Within DFT (r2SCAN), Os2Be2SiPH [P1] is found to have an E_form of -0.10 eV per atom.
Within DFT (PBEsol), Ni2YZr [#38] is found to have a total magnetic moment per atom of 0.00 Bohr magnetons per atom.
Cl8GdH32MgN16Zn2 [#12] was studied in hybrid DFT (HSE06), where its calculated electronic band gap equals 1.32 eV.
Within r²SCAN+rVV10, HgKTe3Y [#63] is found to have a ρ of 5.88 g/cc, a signed distance to the hull of all other phases (positive above) of 16 meV atom⁻¹ and an E_coh of 3.40 eV per atom.
Co3FeGe4 [#146] was studied in DFT (r2SCAN), where its shear modulus μ equals 89 GPa and its modulus of elasticity equals 227 GPa.
Ba3LiO6Sb(10-11) surface [#167] was studied in DFT (r2SCAN) (remark: may be polar), where its surface energy equals 1.00 J/m2.
KO5TeV [#14] was studied in r²SCAN+rVV10, where its bulk modulus B equals 42 GPa.
Within DFT (r2SCAN), BaNbO6RbZr [#131] is found to have an electronic part of the relative permittivity at the r²SCAN level of 4.92.
double perovskite CoMnO6Y2 was studied in hybrid DFT (HSE06), where its largest site-resolved magnetic moment equals 3.26 μ_B, its magnetisation μ_0M equals 0.00 T and its energy change from FM to the most stable non-FM ordering equals -2 meV per magnetic atom.
BiCsNaS2 [#7] was studied in r²SCAN+rVV10, where its atomic volume equals 32.6 A^3/atom.
Within r²SCAN+rVV10, K2O10S3 [#2] is found to have an E_form of -1.67 eV per atom.
Bi3InTe6(10-17) surface [#160] was studied in r²SCAN+rVV10 (remark: may be polar), where its surface energy equals 0.47 J/m2.
Within r²SCAN+rVV10, CsCu3S2 [#164] is found to have a calculated smallest direct band-gap energy E_g,dir of 1.88 eV.
BiO6SbSr2(010) surface [#14] was studied in DFT (r2SCAN), where its ionization energy (IE) calculated with a semilocal XC functional equals 5.01 eV and its electron affinity (semilocal DFT) equals 2.42 eV.
Within DFT (r2SCAN), hexagonal Al2BaO4(10-10) surface [#173] is found to have an adsorption energy of intact CH4 (r²SCAN) of -0.28 eV.
Within DFT (r2SCAN), Cs16O29W7 [#6] is found to have an atomic volume of 24.9 A^3/atom.
Within DFT (r2SCAN), the (130) surface of Pt4Al [I4/m] is found to have a surface energy of 1.66 J/m2.
ordered LiSrSb0.75As0.25(100) surface [#6] was studied in r²SCAN+rVV10, where its surface energy equals 0.81 J/m2.
AlCu14Sc(100) surface [#38] was studied in DFT (r2SCAN) (remark: on the ScCu7 side of (100), with the saddle 0.27 eV below the gas), where its activation barrier E_a for dissociative adsorption of NH3(g) calculated with the r2SCAN functional equals 0.00 eV.
Within DFT (r2SCAN), CoInW2 [#63] (remark: the magnetic order is undecided) is found to have a largest site-resolved magnetic moment of 1.31 μ_B, a magnetisation μ_0M of 0.00 T, a Fermi-level spin polarization magnitude of 0.00 % and an energy change from FM to the most stable non-FM ordering of -1 meV per magnetic atom.
Within DFT (r2SCAN), Hf5O9S [#14] is found to have a total magnetic moment per atom of 0.00 Bohr magnetons per atom.
Within r²SCAN+rVV10, BiSbO3(SeO4) [R-3] is found to have an atomic volume of 14.3 A^3/atom.
Within DFT (r2SCAN), the (010) surface of CuSiB6 [Cmce] is found to have a surface energy of 2.16 J/m2.
Within DFT (r2SCAN), Co2LiNi [#71] is found to have a ρ of 6.64 g/cc, a signed distance to the hull of all other phases (positive above) of 101 meV atom⁻¹, an E_coh of 3.84 eV per atom and a D(E_F) of 0.71 per eV per atom.